Task: estimate the TM result for Ag2KCsO4 (No. 5).
Answer: energy of mixing from CsAgO2 and KAgO2 in the C2/c structure 23.29 meV/atom